{"formula": "Ba1 O6 Sr1 Ti2", "sg": "Fm-3m", "case": "+0.75% uniaxial strain along [111]", "xc": "PBEsol", "lattice constant a [Å]": 7.887, "density [g/cm³]": 5.642, "mean distance to the nearest neighbour [Å]": 2.133, "shortest distance from Sr to its first shell of neighbours [Å]": 2.780, "longest distance from Sr to its first shell of neighbours [Å]": 2.797, "mean transverse strain [%]": -0.169}
{"formula": "TiNbSi2", "sg": "Pmmm", "case": "-3% uniaxial strain along [010]", "xc": "LDA", "lattice constant a [Å]": 3.582, "lattice constant b [Å]": 3.627, "lattice constant c [Å]": 4.462, "density [g/cm³]": 5.641, "mean distance to the nearest neighbour [Å]": 2.549, "shortest distance from Nb to its first shell of neighbours [Å]": 2.549}
{"formula": "Hf3NbN4", "sg": "C2/m", "case": "-2.4% biaxial strain in the (010) plane", "xc": "PBEsol", "lattice constant a [Å]": 10.20, "lattice constant b [Å]": 3.210, "lattice constant c [Å]": 5.384, "density [g/cm³]": 13.12, "mean distance to the nearest neighbour [Å]": 2.174, "shortest distance from N to its first shell of neighbours [Å]": 2.154}
{"formula": "2H-CuAlO2", "sg": "P63/mmc", "xc": "PBE", "lattice constant a [Å]": 2.882, "lattice constant c [Å]": 11.39, "density [g/cm³]": 4.964, "mean distance to the nearest neighbour [Å]": 1.891, "shortest distance from Al to its first shell of neighbours [Å]": 1.926, "longest distance from Al to its first shell of neighbours [Å]": 1.926, "experimental value": "a = 2.863, c = 11.314 Å (delafossite, 2H); CuAlO2 (delafossite, R-3m): density = 5.06 g/cm³"}